DFT results

Crystal  Symmetry  Theory  Remark  Bulk modulus K [GPa]
Al3BP3Sb  Amm2  PET-MAD-S 1.6 (machine-learned potential)  -  83
monoclinic VAu5  P2/m, No. 10  SevenNet-l3i5 (machine-learned potential)  -  128
orthorhombic BeHgMnSe3  Imm2, No. 44  PET-OMat-S (machine-learned potential)  not the ground state  53
InGa2B2P5  R3m  GGA-PBEsol  -  94